Calculated properties

PET-MAD-S 1.6 (machine-learned potential) gives wurtzite ZnO [P63mc] (+3% biaxial strain in the (0001) plane, other dimensions held) a frequency of the lowest Γ-point optical mode (negative values denote imaginary frequencies) of 99.50 1/cm.
DFT (LDA) predicts that AuGaTe2 [P-3m1] has a formation enthalpy of -0.1 eV atom⁻¹.
PBE+U predicts that CuCrGeO4 [P6222] has a highest spin moment of any atom of 3.340 μB.
DFT-PBEsol gives MnCoF4 [Cmmm] a formation enthalpy of -2.0 eV atom⁻¹.